Os₃Rh in Pm-3m by PBE → modulus of rigidity 243 GPa, modulus of elasticity 596 GPa